Computed values

Compound  Space group  System  Method  Average binding energy of inserted H [eV]
CuAl2-type RhZr2  -  element: H  r2SCAN  0.74
orthorhombic Al2CuCa  Cmcm, no. 63  element: H  r2SCAN  0.19
hexagonal Zn3AuRh2U3  P-62m, no. 189  element: H  r2SCAN  0.08